Relaxed structures from a DFT study of Ag on Zn's site next to Al on Zn's site in ZnS (F-43m)

They can include metastable forms and reference structures, such as a clean host or a free molecule. Learned potentials proposed many of the starting structures, and made any amorphous part.

A periodic cell (AgAlS128Zn126, charge +1, net moment 1 μB), relaxed in HSE06:
256
Lattice="-10.8506 10.8506 10.8506 10.8506 -10.8506 10.8506 10.8506 10.8506 -10.8506" pbc="T T T"
Zn 8.156 10.855 -8.157
S 6.803 9.493 -6.803
Zn 5.473 10.885 -5.474
Zn 5.419 5.44 -5.42
Zn 8.147 8.144 -5.428
Zn 5.424 16.262 -5.424
S 4.064 4.087 -4.064
S 9.489 4.078 -4.067
S 6.773 6.803 -4.067
S 12.209 6.778 -4.075
S 9.502 9.494 -4.073
S 6.805 12.211 -4.078
S 4.071 14.89 -4.071
Zn 5.417 2.722 -2.712
Zn 10.844 2.717 -2.708
Zn 2.708 5.443 -2.709
Zn 8.133 5.438 -2.71
Zn 13.562 5.423 -2.714
Zn 10.857 8.138 -2.717
Zn 5.437 8.163 -2.689
Zn 8.155 10.854 -2.714
Ag 2.727 10.971 -2.727
Zn 5.472 13.572 -2.713
Zn 2.724 16.261 -2.724
S 4.063 1.361 -1.363
S 9.485 1.36 -1.359
S 1.358 4.08 -1.358
S 6.769 4.087 -1.361
S 12.207 4.069 -1.359
S 17.628 4.066 -1.357
S 4.049 6.822 -1.352
S 9.5 6.784 -1.36
S 1.364 14.883 -1.364
S 4.066 17.615 -1.358
S 6.807 9.497 -1.344
S 4.22 12.23 -1.262
S 1.234 9.489 -1.235
Zn 2.713 2.716 -0.004
Zn 8.126 2.721 -0.009
Zn 13.565 2.714 -0.005
Zn -0.004 5.414 0.003
Zn 5.416 5.444 -0.002
Zn 10.852 5.425 -0.004
Zn 8.158 8.132 0.01
Zn 13.559 8.139 -0.003
Al -0.035 10.826 0.035
Zn 2.744 13.549 -0.025
Zn 0.01 16.269 -0.01
Zn 5.426 16.266 0
Zn 2.714 18.982 -0.007
Zn 2.706 8.136 0.051
Zn 5.51 10.836 0.071
S 6.761 1.362 1.334
S 12.204 1.358 1.347
S 17.64 1.355 1.346
S 9.486 4.074 1.344
S 14.923 4.074 1.348
S 1.307 12.155 1.323
S 1.358 17.62 1.349
S -1.346 20.34 1.345
S 1.361 1.357 1.351
S -1.357 4.065 1.357
S 4.067 4.078 1.35
S 1.349 6.767 1.375
S 6.783 6.785 1.357
S 12.206 6.784 1.351
S -1.358 9.532 1.358
S 4.083 9.491 1.37
S 9.507 9.491 1.367
S 6.833 12.214 1.403
S -1.355 14.92 1.355
S 4.063 14.899 1.362
Zn 2.716 0 2.708
Zn 8.105 -0.007 2.675
Zn 13.564 0.003 2.694
Zn 0.008 2.71 2.708
Zn 5.421 2.715 2.705
Zn 10.842 2.716 2.692
Zn 16.287 2.719 2.693
Zn -2.711 5.42 2.71
Zn 2.72 5.413 2.728
Zn 8.138 5.423 2.712
Zn 13.566 5.432 2.699
Zn 0.025 8.118 2.74
Zn 5.441 8.127 2.732
Zn 10.857 8.13 2.721
Zn 2.732 10.813 2.737
Zn 8.175 10.844 2.746
Zn -0.036 13.575 2.735
Zn 5.439 13.559 2.722
Zn -2.719 16.286 2.718
Zn 2.71 16.273 2.711
Zn 0.005 18.987 2.706
Zn -2.755 10.889 2.755
S 12.195 -1.355 4.042
S 9.448 1.363 4.017
S 14.929 1.36 4.043
S 12.199 4.079 4.044
S 9.494 -4.066 4.067
S 14.917 -4.049 4.075
S 1.36 -1.359 4.062
S 6.771 -1.358 4.06
S -1.347 1.355 4.061
S 4.071 1.358 4.067
S -4.065 4.068 4.064
S 1.357 4.066 4.073
S 6.776 4.07 4.067
S -1.362 6.79 4.065
S 4.07 6.78 4.076
S 9.494 6.773 4.074
S 14.921 6.773 4.072
S -4.074 9.492 4.073
S 1.351 9.496 4.082
S 6.791 9.492 4.079
S 12.211 9.488 4.077
S -1.364 12.21 4.086
S 4.059 12.205 4.062
S -4.075 14.93 4.074
S 1.353 14.904 4.059
S -1.353 17.631 4.067
S 4.064 17.625 4.065
Zn 10.779 -0.018 5.339
Zn 10.852 -5.407 5.434
Zn 2.712 -2.714 5.42
Zn 8.119 -2.723 5.409
Zn 13.539 -2.69 5.41
Zn 0.006 -0.001 5.419
Zn 5.424 -0.001 5.421
Zn -2.695 2.719 5.414
Zn 2.715 2.708 5.427
Zn 8.129 2.708 5.412
Zn 13.567 2.722 5.378
Zn 0.005 5.428 5.424
Zn 5.427 5.421 5.431
Zn 10.851 5.415 5.424
Zn -2.718 8.136 5.436
Zn 2.721 8.132 5.439
Zn 8.145 8.132 5.434
Zn 13.563 8.128 5.428
Zn 5.429 10.849 5.426
Zn -5.435 10.852 5.435
Zn -0.006 10.851 5.448
Zn -2.728 13.577 5.443
Zn 2.709 13.558 5.432
Zn 0 16.274 5.424
Zn 5.42 16.272 5.424
S 12.115 1.376 6.628
S 14.981 -1.347 6.715
S 9.5 -6.772 6.783
S 6.774 -4.07 6.78
S 12.202 -4.029 6.801
S 4.067 -1.354 6.778
S 9.48 -1.36 6.767
S 1.357 1.355 6.78
S 6.789 1.354 6.791
S 9.492 4.046 6.788
S -1.349 4.074 6.777
S 4.071 4.065 6.784
S -4.072 6.773 6.78
S 1.357 6.782 6.783
S 6.787 6.773 6.786
S 12.208 6.764 6.784
S -6.783 9.486 6.783
S -1.363 9.493 6.787
S 4.072 9.496 6.783
S 9.501 9.489 6.786
S -4.077 12.211 6.785
S 1.353 12.208 6.787
S 6.784 12.208 6.779
S 4.066 14.915 6.779
Zn 10.854 -8.134 8.137
Zn 8.123 -5.438 8.13
Zn 5.411 -2.718 8.13
Zn 10.799 -2.716 8.144
Zn 2.708 0 8.136
Zn 8.114 -0.038 8.118
Zn 0.004 2.713 8.135
Zn 5.418 2.707 8.141
Zn 10.878 2.697 8.108
Zn -2.699 5.432 8.135
Zn 2.714 5.423 8.139
Zn 8.141 5.421 8.14
Zn -5.429 8.128 8.138
Zn 0.002 8.139 8.142
Zn 5.431 8.136 8.138
Zn 10.857 8.132 8.136
Zn -8.137 10.848 8.136
Zn -2.722 10.851 8.143
Zn 2.714 10.85 8.142
Zn 8.143 10.85 8.134
Zn 5.423 13.559 8.136
S 4.067 -4.068 9.494
S 9.476 -4.084 9.502
S 1.356 -1.355 9.494
S 6.769 -1.355 9.5
S 9.528 1.304 9.543
S -1.348 1.358 9.497
S 4.064 1.357 9.498
S -4.043 4.08 9.502
S 1.358 4.069 9.493
S 6.792 4.053 9.497
S -1.351 6.784 9.495
S 4.075 6.777 9.491
S 9.502 6.769 9.493
S -9.49 9.488 9.49
S -4.078 9.488 9.49
S 1.357 9.496 9.494
S 6.789 9.491 9.49
S 4.071 12.206 9.493
Zn 8.142 -8.141 10.842
Zn 5.427 -5.422 10.845
Zn 8.111 -2.732 10.826
Zn 0.003 5.425 10.848
Zn 5.427 5.423 10.85
Zn -2.722 8.13 10.844
Zn 2.716 8.137 10.844
Zn 8.144 8.136 10.845
Zn -5.438 10.847 10.838
Zn 5.432 10.849 10.844
Zn -10.842 10.851 10.842
Zn -0.007 10.852 10.844
Zn 0.005 0.001 10.857
Zn 5.402 0 10.856
Zn -2.693 2.716 10.859
Zn 2.707 2.716 10.856
Zn 8.116 2.724 10.886
S 6.785 -4.061 12.212
S 4.063 -1.358 12.213
S 1.358 1.36 12.215
S 6.765 1.359 12.214
S -1.345 4.074 12.215
S 4.067 4.077 12.211
S -4.074 6.774 12.207
S 1.36 6.783 12.2
S 6.784 6.78 12.202
S -6.786 9.489 12.2
S -1.367 9.492 12.193
S 4.072 9.494 12.198
Zn -0.011 8.131 13.541
Zn 5.415 -2.715 13.568
Zn 2.707 0.001 13.572
Zn 0.009 2.721 13.575
Zn 5.408 2.727 13.578
Zn -2.712 5.423 13.563
Zn 2.709 5.437 13.566
Zn -5.434 8.132 13.556
Zn 5.428 8.144 13.554
S -1.334 1.362 14.94
S 4.065 1.36 14.927
S -4.067 4.07 14.925
S 1.361 4.086 14.931
Zn 0.013 -0.003 16.289
Zn -2.705 2.715 16.28
Zn 2.711 2.722 16.284
S 1.363 1.361 17.638
S -1.351 1.357 20.34

A periodic cell (AgAlS128Zn126), relaxed in HSE06:
256
Lattice="-10.8506 10.8506 10.8506 10.8506 -10.8506 10.8506 10.8506 10.8506 -10.8506" pbc="T T T"
Zn 10.85 8.143 -8.138
Zn 8.146 10.85 -8.147
S 6.806 9.488 -6.806
Zn 5.427 5.432 -5.427
Zn 8.135 8.135 -5.428
Zn 5.429 10.826 -5.43
Zn 10.843 10.85 -5.424
Zn 8.131 13.557 -5.421
Zn 5.421 16.268 -5.421
S 4.066 4.078 -4.067
S 6.808 6.755 -4.072
S 12.206 6.778 -4.072
S 4.15 9.405 -4.15
S 9.491 9.493 -4.07
S 6.779 12.208 -4.073
S 4.071 14.914 -4.072
Zn 5.42 2.721 -2.712
Zn 10.855 2.708 -2.704
Zn 2.71 5.441 -2.71
Zn 8.149 5.416 -2.711
Zn 13.561 5.423 -2.713
Zn 5.439 8.134 -2.738
Zn 10.844 8.137 -2.717
Ag 2.714 10.855 -2.715
Zn 8.125 10.851 -2.715
Zn 5.438 13.57 -2.695
Zn 2.72 16.268 -2.721
S 4.066 1.358 -1.36
S 9.493 1.355 -1.353
S 14.918 1.355 -1.352
S 1.357 4.071 -1.357
S 6.777 4.073 -1.356
S 12.21 4.068 -1.353
S 17.623 4.061 -1.356
S 4.059 6.8 -1.352
S 9.497 6.78 -1.356
S 6.784 9.49 -1.354
S 12.202 9.495 -1.36
S 9.491 12.208 -1.358
S 1.351 14.922 -1.351
S 4.068 17.627 -1.355
S 4.163 12.286 -1.267
S 1.221 9.44 -1.222
Zn 10.852 0.001 0.007
Zn 16.274 -0.001 0.007
Zn 2.713 2.714 -0.001
Zn 8.132 2.716 -0.001
Zn 13.565 2.713 0.008
Zn 18.985 2.707 -0.001
Zn -0.003 5.41 0.003
Zn 5.417 5.436 -0.005
Zn 10.85 5.427 0
Zn 2.712 8.122 0.04
Zn 8.137 8.142 -0.004
Al -0.016 10.822 0.016
Zn 5.456 10.877 0.006
Zn 10.843 10.852 -0.002
Zn 2.756 13.589 -0.031
Zn 0.005 16.288 -0.005
Zn 5.427 16.269 0.003
S 6.769 1.357 1.344
S 9.489 4.073 1.35
S 12.206 6.79 1.349
S 1.309 12.162 1.314
S -1.348 20.347 1.347
S 4.067 -1.357 1.356
S 14.92 -1.358 1.359
S 1.359 1.357 1.356
S 12.208 1.357 1.359
S 17.633 1.357 1.356
S -1.36 4.062 1.359
S 4.07 4.069 1.355
S 14.925 4.074 1.356
S 1.352 6.753 1.378
S 6.781 6.782 1.355
S -1.352 9.534 1.352
S 4.082 9.494 1.354
S 9.497 9.492 1.359
S 6.815 12.212 1.386
S -1.354 14.924 1.354
S 4.06 14.934 1.383
S 1.355 17.637 1.358
Zn 5.422 -2.713 2.713
Zn 10.855 -2.709 2.713
Zn 16.279 -2.716 2.715
Zn 2.714 0.001 2.715
Zn 8.123 -0.002 2.694
Zn 13.565 0.001 2.725
Zn 0 2.707 2.716
Zn 5.425 2.712 2.711
Zn 10.848 2.719 2.709
Zn 16.272 2.707 2.719
Zn -2.714 5.417 2.714
Zn 2.72 5.406 2.729
Zn 8.136 5.426 2.71
Zn 13.563 5.436 2.702
Zn 0.028 8.117 2.729
Zn 5.433 8.135 2.714
Zn 10.849 8.135 2.714
Zn 2.73 10.816 2.714
Zn 8.156 10.849 2.727
Zn -2.746 10.886 2.745
Zn -0.029 13.571 2.722
Zn 5.434 13.565 2.707
Zn -2.718 16.283 2.717
Zn 2.709 16.292 2.722
S 9.464 1.362 4.035
S 12.201 4.094 4.044
S 4.066 -4.062 4.077
S 9.496 -4.069 4.069
S 1.355 -1.353 4.071
S 6.778 -1.356 4.067
S 12.204 -1.361 4.067
S -1.356 1.357 4.068
S 4.074 1.356 4.074
S 14.923 1.357 4.071
S -4.069 4.071 4.068
S 1.355 4.061 4.078
S 6.777 4.071 4.069
S -1.36 6.791 4.062
S 4.07 6.781 4.071
S 9.489 6.782 4.07
S -4.069 9.496 4.069
S 1.354 9.495 4.073
S 6.783 9.494 4.072
S 12.207 9.491 4.072
S -1.357 12.207 4.08
S 4.056 12.206 4.052
S -4.067 14.914 4.066
S 1.353 14.906 4.057
S -1.349 17.628 4.065
Zn 10.855 -5.414 5.434
Zn 2.709 -2.707 5.429
Zn 8.136 -2.715 5.418
Zn 13.588 -2.716 5.412
Zn 5.433 0 5.429
Zn 10.844 0.026 5.394
Zn 2.713 2.706 5.432
Zn 8.143 2.714 5.416
Zn 13.545 2.719 5.412
Zn 0 5.425 5.425
Zn 5.426 5.424 5.428
Zn 10.847 5.419 5.423
Zn -2.714 8.139 5.433
Zn 2.719 8.132 5.432
Zn 8.138 8.138 5.428
Zn 13.561 8.132 5.426
Zn 0.001 10.849 5.441
Zn -5.432 10.853 5.431
Zn 5.422 10.851 5.418
Zn -2.72 13.571 5.438
Zn 2.711 13.559 5.424
Zn 0 16.271 5.422
Zn 5.423 16.275 5.424
S 12.117 1.435 6.687
S 9.495 -6.782 6.781
S 6.779 -4.07 6.78
S 12.202 -4.051 6.792
S 4.07 -1.352 6.784
S 9.497 -1.356 6.769
S 1.352 1.355 6.783
S 6.798 1.355 6.794
S -1.357 4.074 6.776
S 4.072 4.066 6.786
S 9.467 4.084 6.79
S -4.068 6.783 6.778
S 1.356 6.782 6.781
S 6.773 6.788 6.785
S 12.205 6.776 6.782
S -6.782 9.49 6.781
S -1.357 9.495 6.786
S 4.067 9.498 6.78
S 9.494 9.494 6.784
S -4.072 12.207 6.785
S 1.359 12.204 6.784
S 6.776 12.207 6.777
S -1.345 14.91 6.783
S 4.065 14.916 6.778
Zn 10.851 -8.137 8.138
Zn 8.121 -5.445 8.131
Zn 5.419 -2.719 8.131
Zn 10.81 -2.729 8.139
Zn 2.705 -0.001 8.136
Zn 8.136 -0.035 8.121
Zn -0.008 2.713 8.136
Zn 5.426 2.708 8.139
Zn 10.881 2.738 8.094
Zn -2.703 5.436 8.138
Zn 2.712 5.423 8.14
Zn 8.128 5.441 8.141
Zn -5.427 8.132 8.139
Zn 0.006 8.142 8.144
Zn 5.421 8.144 8.142
Zn 10.853 8.137 8.135
Zn -8.136 10.85 8.136
Zn 2.714 10.849 8.145
Zn -2.716 10.852 8.145
Zn 8.135 10.851 8.136
Zn 5.418 13.557 8.137
S 4.069 -4.068 9.494
S 9.472 -4.098 9.499
S 6.777 -1.355 9.496
S 9.536 1.312 9.541
S 4.066 1.354 9.491
S -4.044 4.093 9.499
S 1.353 4.068 9.491
S 6.793 4.055 9.497
S -1.349 6.79 9.495
S 4.071 6.778 9.495
S 9.493 6.786 9.495
S -9.491 9.493 9.491
S -4.072 9.491 9.494
S 1.36 9.495 9.498
S 6.78 9.497 9.495
Zn 2.707 -2.709 10.844
Zn 8.122 -2.734 10.823
Zn 5.409 -0.001 10.85
Zn 2.704 2.708 10.846
Zn -8.136 8.137 10.848
Zn -5.433 10.849 10.844
Zn -10.845 10.852 10.844
Zn 5.425 -5.425 10.851
Zn -2.71 2.719 10.853
Zn 8.128 2.721 10.879
Zn 0 5.427 10.851
Zn 5.428 5.42 10.851
Zn -2.715 8.135 10.851
Zn 2.716 8.137 10.857
Zn 8.138 8.143 10.851
S 6.788 -4.06 12.21
S 4.065 -1.356 12.207
S 1.353 1.356 12.208
S 6.77 1.356 12.207
S -1.35 4.073 12.211
S 4.067 4.059 12.195
S -4.071 6.782 12.211
S 1.355 6.78 12.204
S 6.785 6.777 12.2
S -1.36 9.491 12.204
Zn 5.418 -2.711 13.564
Zn 2.705 0.001 13.566
Zn 0.001 2.716 13.569
Zn 5.412 2.72 13.57
Zn -2.711 5.426 13.565
Zn 2.71 5.416 13.552
S 4.072 -4.067 14.918
S -1.345 1.357 14.932
S 4.065 1.357 14.922
S -4.069 4.07 14.924
S 1.355 4.073 14.924
S 4.072 6.755 14.893
Zn 0.006 -0.002 16.283
Zn -2.711 2.712 16.276
Zn 2.711 2.721 16.281
S 1.36 1.358 17.635
S -1.357 1.357 20.342

A periodic cell (AgAlS128Zn126, charge +1, net moment 1 μB), relaxed in DD-r2SCAN (18.4% exact exchange):
256
Lattice="-10.7866 10.7866 10.7866 10.7866 -10.7866 10.7866 10.7866 10.7866 -10.7866" pbc="T T T"
Zn 8.108 10.791 -8.108
S 6.762 9.437 -6.763
Zn 5.386 5.408 -5.387
Zn 10.786 5.392 -5.393
Zn 8.098 8.096 -5.395
Zn 5.441 10.821 -5.441
Zn 5.39 16.165 -5.39
S 6.764 12.139 -4.053
S 4.039 4.063 -4.039
S 9.433 4.054 -4.042
S 12.137 6.738 -4.049
S 6.733 6.763 -4.042
S 9.445 9.438 -4.047
S 4.045 14.8 -4.045
Zn 5.384 2.706 -2.695
Zn 10.779 2.701 -2.69
Zn 2.692 5.41 -2.692
Zn 8.085 5.406 -2.693
Zn 13.481 5.392 -2.696
Zn 5.405 8.114 -2.672
Zn 10.792 8.09 -2.699
Zn 8.107 10.79 -2.697
Ag 2.715 10.917 -2.715
Zn 5.44 13.494 -2.696
Zn 2.706 16.164 -2.706
S 4.038 1.353 -1.354
S 6.728 4.063 -1.352
S 9.443 6.744 -1.351
S 1.355 14.793 -1.355
S 1.351 20.219 -1.351
S 14.832 1.347 -1.348
S 9.428 1.352 -1.35
S 12.134 4.045 -1.349
S 17.523 4.042 -1.348
S 1.349 4.056 -1.349
S 4.024 6.781 -1.344
S 6.766 9.44 -1.335
S 4.041 17.51 -1.348
S 1.228 9.429 -1.229
S 4.201 12.16 -1.248
Zn 2.696 2.701 -0.003
Zn 8.076 2.706 -0.008
Zn 13.484 2.698 -0.003
Zn -0.005 5.383 0.005
Zn 5.383 5.412 -0.002
Zn 10.787 5.393 -0.003
Zn 8.11 8.084 0.012
Zn 13.478 8.092 -0.001
Al -0.036 10.762 0.036
Zn 2.728 13.47 -0.021
Zn 0.009 16.172 -0.01
Zn 5.393 16.17 0.002
Zn 2.697 18.87 -0.005
Zn 2.69 8.086 0.051
Zn 5.481 10.769 0.076
S 1.352 1.35 1.344
S 17.534 1.347 1.34
S 6.719 1.355 1.326
S 12.13 1.35 1.34
S 14.834 4.05 1.342
S 4.041 4.055 1.343
S 9.428 4.051 1.337
S 6.742 6.746 1.35
S 12.133 6.744 1.344
S 1.302 12.086 1.32
S -1.348 14.832 1.348
S 1.348 17.516 1.342
S -1.338 20.22 1.338
S -1.351 4.042 1.35
S 1.339 6.728 1.368
S 4.057 9.435 1.364
S 9.45 9.436 1.36
S -1.355 9.472 1.355
S 6.794 12.143 1.399
S 4.038 14.812 1.356
Zn 2.698 0 2.693
Zn 8.053 -0.007 2.659
Zn 13.483 0.003 2.679
Zn 0.006 2.694 2.694
Zn 5.387 2.7 2.69
Zn 10.776 2.7 2.678
Zn 16.189 2.703 2.679
Zn -2.697 5.387 2.696
Zn 2.702 5.381 2.713
Zn 8.088 5.392 2.696
Zn 13.484 5.401 2.684
Zn 0.022 8.069 2.726
Zn 5.407 8.08 2.717
Zn 10.792 8.082 2.707
Zn -2.742 10.824 2.742
Zn 2.715 10.751 2.723
Zn 8.127 10.78 2.733
Zn -0.035 13.496 2.721
Zn 5.407 13.48 2.708
Zn -2.703 16.189 2.703
Zn 2.693 16.178 2.697
Zn 0.004 18.875 2.691
S 9.437 -4.041 4.044
S 1.35 -1.351 4.039
S 6.73 -1.35 4.037
S 12.121 -1.347 4.019
S -1.341 1.347 4.039
S 4.046 1.35 4.044
S 9.388 1.356 3.993
S 14.839 1.352 4.021
S -4.043 4.043 4.042
S 1.347 4.042 4.05
S 6.734 4.047 4.043
S 12.125 4.057 4.02
S -1.356 6.749 4.044
S 14.831 6.732 4.05
S 4.035 12.134 4.04
S 1.345 14.817 4.037
S -1.345 17.527 4.044
S 4.039 17.522 4.043
S 14.828 -4.024 4.053
S 4.044 6.741 4.053
S 9.436 6.734 4.051
S -4.052 9.435 4.052
S 1.341 9.44 4.059
S 6.749 9.436 4.057
S 12.137 9.432 4.055
S -1.357 12.138 4.062
S -4.051 14.842 4.051
Zn 10.71 -0.019 5.305
Zn 13.484 2.707 5.346
Zn 10.788 -5.374 5.403
Zn 2.695 -2.697 5.39
Zn 8.069 -2.707 5.379
Zn 13.458 -2.673 5.38
Zn 0.005 -0.001 5.388
Zn 5.39 0 5.39
Zn -2.68 2.702 5.384
Zn 2.697 2.693 5.396
Zn 8.079 2.693 5.38
Zn 0.004 5.396 5.393
Zn 5.393 5.39 5.4
Zn 10.785 5.383 5.393
Zn -2.704 8.087 5.406
Zn 2.703 8.085 5.408
Zn 8.095 8.084 5.403
Zn 13.482 8.079 5.398
Zn -5.405 10.788 5.405
Zn -0.008 10.787 5.417
Zn 5.396 10.786 5.396
Zn -2.712 13.497 5.412
Zn 2.693 13.479 5.402
Zn 5.387 16.177 5.394
S 12.036 1.372 6.585
S 9.443 -6.732 6.745
S 6.733 -4.046 6.742
S 9.423 -1.351 6.729
S 4.042 -1.345 6.74
S 14.894 -1.34 6.676
S 1.348 1.347 6.741
S -1.342 4.049 6.739
S 4.045 4.041 6.745
S 9.432 4.024 6.748
S -4.05 6.732 6.742
S 1.347 6.743 6.744
S 6.744 6.734 6.747
S 12.135 6.724 6.746
S -6.745 9.43 6.745
S -1.357 9.437 6.749
S 4.047 9.441 6.744
S 9.443 9.433 6.747
S -4.054 12.138 6.747
S 1.343 12.137 6.748
S 6.743 12.137 6.74
S 4.041 14.828 6.741
S 12.13 -4.006 6.762
S 6.746 1.347 6.751
Zn 10.789 -8.086 8.091
Zn 8.074 -5.405 8.084
Zn 5.379 -2.701 8.084
Zn 10.736 -2.701 8.096
Zn 2.691 0 8.09
Zn 8.063 -0.035 8.071
Zn 0.003 2.698 8.089
Zn 5.384 2.692 8.094
Zn 10.809 2.682 8.059
Zn -2.684 5.401 8.089
Zn 2.696 5.392 8.092
Zn 8.09 5.391 8.093
Zn -5.399 8.079 8.091
Zn 0.001 8.092 8.095
Zn 5.397 8.09 8.091
Zn 10.791 8.084 8.09
Zn -8.09 10.784 8.09
Zn -2.708 10.787 8.096
Zn 2.697 10.787 8.095
Zn 8.094 10.786 8.088
Zn 5.39 13.479 8.089
S 9.418 -4.059 9.447
S 4.042 -4.043 9.439
S 1.347 -1.346 9.439
S 6.728 -1.346 9.445
S 4.038 1.35 9.443
S -1.341 1.35 9.443
S 1.349 4.045 9.439
S 6.75 4.03 9.441
S -4.02 4.057 9.448
S -1.344 6.744 9.44
S 4.049 6.738 9.436
S 9.444 6.729 9.438
S -4.055 9.432 9.435
S 1.348 9.44 9.439
S 6.747 9.435 9.436
S 9.467 1.3 9.484
Zn 8.093 -8.092 10.78
Zn 5.393 -5.391 10.783
Zn 8.06 -2.717 10.765
Zn 0.004 0.001 10.794
Zn 5.369 0 10.794
Zn -2.678 2.7 10.797
Zn 2.69 2.701 10.794
Zn 8.066 2.71 10.822
Zn 0.002 5.393 10.785
Zn 5.393 5.392 10.787
Zn -2.707 8.082 10.781
Zn 2.699 8.09 10.781
Zn 8.095 8.088 10.782
Zn -10.779 10.787 10.779
Zn -5.409 10.783 10.774
Zn -0.008 10.788 10.782
Zn 5.398 10.785 10.781
S 6.743 -4.038 12.142
S 4.038 -1.35 12.143
S 1.349 1.352 12.145
S 6.724 1.351 12.143
S -1.337 4.051 12.145
S 4.041 4.053 12.14
S -4.051 6.734 12.137
S 1.351 6.743 12.129
S 6.743 6.74 12.131
S -6.747 9.433 12.13
S -1.361 9.436 12.123
S 4.047 9.438 12.128
Zn 5.38 -2.699 13.491
Zn 2.69 0.001 13.494
Zn 0.008 2.706 13.497
Zn 5.375 2.71 13.499
Zn -2.697 5.392 13.485
Zn 2.693 5.405 13.488
Zn -5.403 8.085 13.478
Zn -0.013 8.083 13.462
Zn 5.395 8.095 13.475
S 4.04 1.352 14.84
S -4.043 4.047 14.84
S 1.352 4.063 14.845
S -1.326 1.355 14.854
Zn 0.012 -0.004 16.195
Zn -2.69 2.7 16.186
Zn 2.694 2.706 16.189
S 1.354 1.353 17.535
S -1.344 1.35 20.221
